Simulation summary

Within r²SCAN, substitutional As on the O site in tetragonal Zn$_2$SnO$_4$ (dizinc stannate) (space group P4$_1$22, No. 91) (at the 8d position surrounded by 3 Zn and 1 Sn atoms at 2.04 Å on average) (remark: a lower state may be missing; the spin is unsure) is found to have a no. of unpaired e⁻ (charge +5) of 0.0, a no. of unpaired e⁻ (charge 0) of 1, a no. of unpaired e⁻ (charge -1) of 0.0 and an As local moment for q = 0 (PAW sphere) of 0.34 μ_B.